{"compound": "AgCd2AlSe4", "space_group": "I-42m", "method": "r²SCAN+rVV10", "Se vacancy formation energy E_vac at the surface [eV]": 1.63}
{"compound": "SiSe", "space_group": "Pmma", "system": "element: Se", "method": "r²SCAN+rVV10", "Se vacancy formation energy E_vac at the surface [eV]": 2.20}